{"compound": "Ti2AlC", "space_group": "P63/mmc", "system": "H trapped at a vacancy of Al, H next to 3 Ti, including the vacancy's formation, H taken from H2 gas, removed Al referred to the pure element", "method": "r2SCAN meta-GGA", "remark": "not checked against measurements", "solution energy without ZPE correction [eV]": 2.02, "dissolution energy including zero-point vibrational energy [eV]": 2.08}
{"compound": "amorphous In-Ga-Zn oxide (In:Ga:Zn = 5:1:6)", "system": "In atom (bonded to 6 O; 2.59 Å from the defect) at an O vacancy holding two H (charge +2; as one H on metal and a hydroxyl; the missing O was bonded to 2 In and 1 Ga; nearest metals Ga at 1.7 Å, In at 2.1 Å, Zn at 3.2 Å, In at 3.3 Å and Zn at 3.4 Å)", "method": "r2SCAN meta-GGA", "remark": "such values missed their lab check, which had only other elements; a learned potential made the glass", "C_Q (e²qQ/h) of ¹¹⁵In [MHz]": -173, "asymmetry parameter of the nuclear quadrupole interaction": 0.42}
{"compound": "a free-standing (01-12) film of 8 cation layers cut from α (corundum, R-3c) Al2O3", "system": "indexed on a 4.8 × 4.8 × 13.0 Å cell, with 1 × (O replaced by NH) on each face per 24 Å² cell", "method": "r2SCAN+rVV10", "remark": "not checked against measurements; sensitive to the arrangement of H", "absolute electrostatic potential energy difference between the vacuum regions on either side of the slab [eV]": 0.00, "ionization energy shift with respect to the bare film (referenced to the bulk band edge, average of both faces) [eV]": -0.34}
{"compound": "hydroxylated α-cristobalite SiO₂(101) (single silanols, 4.9 OH/nm²)", "system": "O atom (in CH4AlO; bonded to H and Al; accepting an H bond from O) of the adsorbed product of the step O-AlMe2* + H2O → O-AlMe(OH)* + CH4 (earlier: AlMe3 monomer binds at O-H and loses Me as CH4), at a coverage of 0.61/nm²", "method": "PBEsol ΔSCF on r2SCAN+rVV10 geometries", "remark": "its lab check passed, but had no case like this; the product may have lower forms", "BE(O 1s) relative to E_vac of the surface prior to adsorption (single-line experimental calibration) [eV]": 537.74, "O 1s binding energy shift relative to the substrate peak [eV]": -0.21}
{"compound": "interstitial O in amorphous InGaZnO4 of low density (5.24 g/cm³)", "system": "at a site where it rests at charge 0 as a peroxide ion, with O bonded to Ga at 1.99 Å, In at 2.21 Å, and O bonded to Zn at 2.07 Å, In at 2.25 Å, Zn at 2.29 Å", "method": "HSE06 hybrid DFT", "remark": "a learned potential made the glass; not checked against measurements, and a related check on crystals missed; a single hole may be bound too weakly; one site in one model; includes a lasting rearrangement of the glass; a lower form of another sort isn't counted", "(-1/-2) thermodynamic transition level below the conduction band edge [eV]": 1.92, "(-1/-2) thermodynamic transition level above the valence band edge [eV]": 0.57}
{"compound": "Si₄₀C₄₄H₆₀ model of a-SiC:H at 42 at% H", "system": "reaction Si-Si + H2O → Si-OH + H-Si of one molecule with one Si-Si bond, at one 2.39 Å bond picked for a low transition state, with the attacked Si bonded to 2 C and 2 Si, and the leaving Si to 1 H, 2 C and 1 Si at angles of 98°, 116° and 116° to the bond, in the product", "method": "r2SCAN+rVV10", "remark": "the glass is a bond-switching model", "attacked-Si Bader charge [e]": 2.23, "net atomic charge of the leaving Si from Bader analysis [e]": 2.72, "Bader charge of the molecule-derived O [e]": -1.43, "Bader charge of the transferred hydrogen [e]": -0.68}
{"compound": "interstitial Cu atom in phosphosilicate glass with P/Si ratio 1/8", "system": "net charge 0, mean of the cells", "method": "PBEsol on r2SCAN geometries", "remark": "not checked against measurements; the glass is a bond-switching model", "Em (10 Å, from lowest-energy site) [eV]": 1.09}
{"compound": "clean tungsten (110) surface", "system": "reaction [C5H4N]* + Hf(OtBu)4 → OtBu* + [C5H4N]Hf(OtBu)3* (Hf(OtBu)4 = tetrakis(tert-butoxo)hafnium) at a full inhibitor layer of pyridine (bound by pyridine → C5H4N* + ½ H2; 4.7 per nm²), 1.48 nm² periodic slab, gas held at 10 Pa", "method": "transition-state theory on r2SCAN+rVV10", "remark": "not checked against measurements; from a constrained structure, not a true saddle; the final products' energy is unknown; with estimated vibrations", "log10 of the site-normalized net reaction rate in s⁻¹ at 150 °C, with competing channels neglected": -92.7, "log10 of the site-normalized net reaction rate in s⁻¹ at 250 °C, with competing channels neglected": -76.4, "log10 of the site-normalized net reaction rate in s⁻¹ at 350 °C, with competing channels neglected": -65.3}
{"compound": "gas-phase reaction ScCp2(NHtBu) → ScCp2 + NHtBu", "method": "a collision-limit estimate on ωB97M-V//PBE0-D3(BJ)", "remark": "not checked against measurements", "upper-bound log10 k(p→∞) at 200 °C, with k in s⁻¹": -17.2, "upper-bound log10 k(p→∞) at 300 °C, with k in s⁻¹": -10.6, "upper-bound log10 k(p→∞) at 400 °C, with k in s⁻¹": -5.9}
{"compound": "the reaction Co(acac)3(g) + SiH3N(CH3)2(g) → CoSi(s) + 2 CH2CCHCCH(g) + HCN(g) + 6 CO(g) + 21/2 H2(g)", "system": "acac: acetylacetonate", "method": "ωB97M(2) with measured sublimation enthalpies and rev-vdW-DF2's formation energy of the solid", "remark": "the same calculation in ωB97M-V missed its lab check", "reaction enthalpy at 298 K [eV]": 15.83}
{"compound": "V₂HfH₄", "space_group": "#88", "system": "at the r2SCAN equilibrium geometry", "method": "r2SCAN + Boltzmann transport with a constant mean free path", "remark": "not checked against measurements", "orbital MR (B ⊥ I, Bλ = 100 T nm, three-axis average) [%]": 1.4, "orbital MR (B ⊥ I, Bλ = 1000 T nm, three-axis average) [%]": 41, "orbital Δρ/ρ (B ∥ I, three-axis average, Bℓ = 100 T nm) [%]": 0.91, "orbital Δρ/ρ (B ∥ I, three-axis average, Bℓ = 1000 T nm) [%]": 17}
{"compound": "nickel (111) surface, bare before adsorption, with 6.4 × 10¹⁴ Cl atoms/cm² adsorbed", "system": "periodic surface cell, 0.62 nm² in area", "method": "rev-vdW-DF2//r2SCAN+rVV10", "remark": "its electronic state is in doubt; r2SCAN+rVV10 missed its lab check on level shifts", "electron work function [eV]": 5.34, "Φ(modified) − Φ(unmodified) [eV]": 0.00}
{"compound": "(111)-oriented TiN with O on every N site of the next growth layer and H attached to one of every three such O atoms", "system": "surface Ti atom (bonded to 3 O, and to 3 F and Mo of the adsorbate; 1.0 Å above the adsorbate-free surface's top heavy atom) beside intact adsorbed MoF6, at a coverage of 1.08/nm²", "method": "RPBE ΔSCF on r2SCAN+rVV10 geometries", "remark": "its lab check passed, but had no case like this; an idealized termination; may be in another magnetic state; a bond of the surface opens", "Ti 2p3/2 binding energy shift relative to the substrate peak [eV]": 0.28}
{"compound": "beta-Si3N4", "space_group": "P63/m", "system": "Ti on Si's site, net spin 1 μB at charge -1 and 2 μB at charge -2", "method": "r2SCAN meta-GGA", "remark": "such values missed their lab check", "photoluminescence linewidth at 0 K for recombination of a valence-band hole with the defect in charge state -2 [eV]": 0.51}
{"compound": "m-HfO₂", "system": "hydrogen–lanthanum complex (Hᵢ–La_Hf), total spin moment of 0 μB in the 0 charge state and 1 μB in the -1 charge state", "method": "HISS", "remark": "one charge is never the lowest (negative U); this method missed its lab check", "(0/-1) thermodynamic transition level above the valence band edge [eV]": 6.35, "(0/-1) thermodynamic transition level below the conduction band edge [eV]": 0.23}
{"compound": "Al₃Ni₂ (101̄2) surface", "space_group": "#164", "system": "outer planes as cut: AlNi/Al/AlNi/AlNi at depths of 0.0/0.7/1.5/2.0 Å, axes: 4.0 × 4.0 × 4.9 Å", "method": "r2SCAN+rVV10//rev-vdW-DF2", "remark": "not checked against measurements", "γ_surf [J/m²]": 2.62}
{"compound": "ordered Si₀.₅Ge₀.₅", "space_group": "#216", "system": "primary Si recoil, PKA bonded to 4 Ge, 144-atom supercell, T = 0 K, recoil about 3° off [100] and 53° from the direction to a bonded neighbor, impact parameter 1.8 Å with the Ge atom 4.2 Å ahead", "method": "r2SCAN molecular dynamics", "remark": "not checked against measurements", "stored defect energy after relaxation (18.8 eV PKA) [eV]": 7.78, "stored defect energy after relaxation (20.6 eV PKA) [eV]": 6.86}
{"compound": "amorphous mixed oxide of indium, gallium and zinc in the atomic proportions 3:1:2", "system": "O atom (bonded to 3 In and 1 Zn at 1.90 to 2.27 Å), no defects, quench #6", "method": "r2SCAN meta-GGA", "remark": "such values missed their lab check; a learned potential made the glass; the sign means little, as η is near 1", "¹⁷O quadrupole coupling C_Q (eQV_zz/h) [MHz]": -1.52, "asymmetry parameter of the nuclear quadrupole interaction": 0.94}
{"compound": "clean ruthenium (0001) surface", "system": "bis(ethylcyclopentadienyl)ruthenium adsorbed on a full inhibitor layer of thiophene (bound by thiophene → C4H4S*; 2.5 per nm²), 1.57 nm² of surface per supercell", "method": "r2SCAN+rVV10", "remark": "not checked against measurements", "adsorption energy for molecular (undissociated) adsorption, negative if favourable [eV]": -1.03}
{"compound": "product complex of the gas-phase ligand exchange Ir(EtCp)(cod) + Al(CH3)3 → Ir(CH3)(cod) + Al(EtCp)(CH3)2", "system": "singlet; cod: 1,5-cyclooctadiene", "method": "ωB97M-V//ωB97X-D3(BJ)", "remark": "not checked against measurements", "H − H(separated reactants) at 298 K [kJ mol⁻¹]": 22.0}
{"compound": "interstitial H in amorphous In-Ga-Zn-O with an In:Ga:Zn atomic ratio of 1:1:2", "system": "realization no. 4 of the 162-atom cell", "method": "HISS", "remark": "a learned potential made the glass; the activation energy is too high, to judge by measurements", "long-range migration barrier from the lowest-energy site, charge state +1 [eV]": 1.57}
{"compound": "ligand-exchange intermediate for CuI(g) + AlH₃(g) → CuH(g) + AlH₂I(g)", "system": "singlet, both breaking and forming bonds present", "method": "r2SCAN-D4//ωB97X-D3(BJ)", "remark": "not checked against measurements", "H − H(separated reactants) at 298 K [kJ mol⁻¹]": -180.5}
{"compound": "gas-phase reaction SiCl3(hmds) → SiCl3 + hmds", "system": "hmds: bis(trimethylsilyl)amido", "method": "r2SCAN-D4//PBE0-D3(BJ)", "remark": "not checked against measurements", "BDE at 298 K [kJ mol⁻¹]": 429.9}
{"compound": "gas-phase reaction HfCp2Cl2 + SiH3NHSiH3 → Hf(N(SiH3)2)Cp2Cl + HCl", "system": "second reactant: a molecular model of an imide bridge; surface modeled: silicon nitride", "method": "ωB97M-V//ωB97X-D3(BJ)", "remark": "not checked against measurements", "ΔrH(298 K) [kJ mol⁻¹]": 79.5, "ΔrG(100 °C, 1 bar) [kJ mol⁻¹]": 98.0, "ΔrG(200 °C, 1 bar) [kJ mol⁻¹]": 102.7, "ΔrG(300 °C, 1 bar) [kJ mol⁻¹]": 107.2, "ΔrG(400 °C, 1 bar) [kJ mol⁻¹]": 111.6}